According to rMS-RPBEl, CaMgAuIn in C2/m, No. 12 has an electronic DOS in a window of about ±0.2 eV centered on the Fermi energy of 0.427 states/eV per atom.
At the r2SCAN level, the (0 1 0) facet of AgCu3Au4Sn4 in C2/m, No. 12 (d_slab = 19.6 Å) (remark: doubtful: the k-mesh, or the interpolation on it, may be too coarse) shows an electronic DOS in a window of about ±0.2 eV centered on the Fermi energy of 0.417 states/eV per atom.
At the PBEsol level, Pd3Au3Cu2 in Immm, No. 71 shows an electronic DOS in a window of about ±0.2 eV centered on the Fermi energy of 0.360 states/eV per atom, an isotropic shear modulus μ (Hill approximation) of 55.73 GPa, an E_Hill of 152.0 GPa, a ν (Hill average) of 0.363, a polycrystalline longitudinal sound velocity of 4.200 km s⁻¹ and a vt (polycrystal) of 1.946 km s⁻¹.
According to SCAN+rVV10, the (1 0 0) facet of Y2IrSi2 in P4/mbm, No. 127 (d_slab = 12.9 Å) has an electronic DOS in a window of about ±0.2 eV centered on the Fermi energy of 0.590 states/eV per atom.
According to MS-PBEl, a freestanding sheet of TaTi2Sn2Se10 in C2/m, No. 12 (number of layers: 2) (remark: doubtful: the cells may differ in a second way, such as a distortion that only some of them made, so their differences needn't come from the stated change) has an electronic DOS in a window of about ±0.2 eV centered on the Fermi energy of 0.287 states/eV per atom.
According to GAM, Ti3NbRu4 in P4/mmm, No. 123 has an electronic DOS in a window of about ±0.2 eV centered on the Fermi energy of 0.441 states/eV per atom.
According to HSE06, a thin film exposing the (100) face of BaRuIrAs2 (thickness ≈ 8 Å, Rh substituted for the outermost Ru) has an electronic DOS in a window of about ±0.2 eV centered on the Fermi energy of 0.419 states/eV per atom.
At the vdW-DF3-opt2 level, the (1 1 0) facet of Zr4NO in I4_1md, No. 109 (d_slab = 10.7 Å) shows an electronic DOS in a window of about ±0.2 eV centered on the Fermi energy of 1.013 states/eV per atom.
At the HISS level, the (0 1 0) facet of Ir2NiCu2Al5 in Amm2, No. 38 (d_slab = 6.3 Å) shows an electronic DOS in a window of about ±0.2 eV centered on the Fermi energy of 0.240 states/eV per atom.
At the PBEsol level, the (1 0 0) facet of LaIrGa3 in I4mm, No. 107 (d_slab = 6.4 Å) (remark: doubtful) shows an electronic DOS in a window of about ±0.2 eV centered on the Fermi energy of 0.688 states/eV per atom.
At the vdW-DF2 level, the (0 0 1) facet of InAl8 in I4/mmm, No. 139 (d_slab = 4.0 Å) (remark: doubtful) shows an electronic DOS in a window of about ±0.2 eV centered on the Fermi energy of 0.499 states/eV per atom.
At the r2SCAN+D3(BJ)-ATM+SOC level, the (1 0 0) facet of Sc5AsSe5 in C2/m, No. 12 (d_slab = 11.4 Å) shows an electronic DOS in a window of about ±0.2 eV centered on the Fermi energy of 0.533 states/eV per atom.
According to LDA, TaMn2S6 in C2/m, No. 12 has an electronic DOS in a window of about ±0.2 eV centered on the Fermi energy of 0.461 states/eV per atom, a spin polarization P close to the Fermi level of -81.63 % and a largest on-site spin moment of 2.513 μ_B.
At the AM05 level, the (10-10) facet of Y2ZrZn3 in P-3m1, No. 164 (d_slab = 12.6 Å) shows an electronic DOS in a window of about ±0.2 eV centered on the Fermi energy of 1.031 states/eV per atom.
At the r2SCAN level, the (1 0 0) facet of AuCu2In4 in C2/m, No. 12 (d_slab = 7.1 Å) shows an electronic DOS in a window of about ±0.2 eV centered on the Fermi energy of 0.318 states/eV per atom.
At the r2SCAN+rVV10 level, the (10-10) surface of Zr3FeAl3Si2 in P-62m (17.1 Å film) shows an electronic DOS in a window of about ±0.2 eV centered on the Fermi energy of 0.478 states/eV per atom.